Simulation summary

compound	space group	system	functional	remark	result
calcium lead titanium oxide CaPbTi2O6	No. 99	-	PBEsol	-	enthalpy of formation -2.79 eV per atom
iridium gold sulfide IrAuS4	No. 10	-	PBEsol	-	transverse acoustic velocity vT in polycrystalline form 2.457 km/s; Debye temperature from elastic wave velocities 306.9 K
C10H24P2O4	C2/m	-	HSE06+D3(BJ)	doubtful	directional harmonic mean hole mass ⟨1/mh*⟩⁻¹ 2.517 m0
La3AsS3	No. 11	+1.6% uniaxial deformation along [001], cell otherwise fixed	PBEsol	-	E_strain 2.184 meV atom⁻¹; uniaxial tensile stress (negative in compression) 1.538 GPa
barium strontium thallium iodide BaSrTl2I6	No. 146	+3% uniaxial deformation along [0001]	HSE06	-	calculated minimum direct energy gap 4.235 eV; median of the energy distribution of optical transitions 6.648 eV
Se2Te	No. 5	-	r2SCAN+D3(BJ)	-	directional harmonic mean hole mass ⟨1/mh*⟩⁻¹ 0.305 m0; polycrystalline shear modulus in the Voigt-Reuss-Hill approximation 12.97 GPa; Young's modulus (Voigt–Reuss–Hill average) 32.15 GPa; Poisson's ratio from the Hill-averaged bulk and shear moduli 0.240
Ti5Cu6Al	Immm	-	HSE06	-	enthalpy of formation -0.13 eV per atom
barium iridium nickel oxide Ba2IrNiO6	No. 225	-	CHGNet 0.3.0 (machine-learned potential)	-	polycrystalline shear modulus in the Voigt-Reuss-Hill approximation 48.17 GPa; Young's modulus (Voigt–Reuss–Hill average) 128.4 GPa; elastic modulus C11 183.2 GPa; elastic modulus C12 100.8 GPa; elastic modulus C44 53.47 GPa; Poisson's ratio from the Hill-averaged bulk and shear moduli 0.333
Mg2HfBiO6	R3	-	SevenNet-0 (machine-learned potential)	-	polycrystalline shear modulus in the Voigt-Reuss-Hill approximation 62.44 GPa; Young's modulus (Voigt–Reuss–Hill average) 160.7 GPa; elastic modulus C11 224.8 GPa; elastic modulus C12 99.73 GPa; elastic modulus C13 78.97 GPa; elastic modulus C33 177.8 GPa
cesium rhenium fluoride CsReF6	No. 166	-	LDA+U	-	calculated band gap Eg 0.00 eV
InAlTeS2	No. 8	-	r2SCAN+D3(BJ)	-	calculated band gap Eg 1.05 eV
intermetallic NbAl6	No. 12	-	HSE06	-	compression modulus 100 GPa
COS	No. 160	1.5 GPa	DD-r2SCANH	-	calculated minimum direct energy gap 8.089 eV
barium zinc fluoride Ba2ZnF6	No. 139	-	HSE06+BSE	-	exciton binding energy (lowest direct state) 1.648 eV; first bright exciton energy EX 7.138 eV; n(589 nm) with excitonic effects 1.621
calcium silver bismuth phosphide Ca3Ag3BiP2	No. 174	-	WC	doubtful: it includes the strain energy of another functional's geometry	enthalpy of formation -0.70 eV per atom
C10H10F6ClN2P	No. 12	-	PET-MAD-S 1.6+D3(BJ) (machine-learned potential)	-	lowest optical-branch frequency at the BZ center (negative for an imaginary mode) 11.18 cm-1